crystal	system	theory	remark	result
clean TiN(100) after replacing N with 3 F at 1.4 nm⁻²	recoil ejection of TiF2 from the surface, outward-normal kick to the whole TiF$_{2}$ group incl. shared ligands, 4 Ti-N and 4 F-Ti bonds to the surface, Ti 1.79 Å below the highest atom, 0.71 nm² cell, 0 K	r2SCAN molecular dynamics	not checked against measurements; a weaker kick sends it skimming sideways, and might free it in the end; the threshold for a recoil of one of its atoms alone could be quite different	threshold recoil energy 8.92 eV; ratio of the threshold recoil energy to the frozen-atom removal energy 0.98
monoclinic HfO$_{2}$($\bar{1}$11), bare before 3.1 nm⁻² of HCl was added	recoil ejection of HfCl from the surface, surface-normal impulse toward the vacuum on all of HfCl, linked to the slab by 5 Hf–O bonds, its Hf located 2.47 Å below the uppermost atom, 1.31 nm² cell at 0 K	r2SCAN molecular dynamics	not checked against measurements; may be off, as the trajectory didn't conserve energy well; a weaker kick sends it skimming sideways, and might free it in the end; the threshold for a recoil of one of its atoms alone could be quite different	threshold recoil energy (at which the Hf leaves as HfClO2) 25.1 eV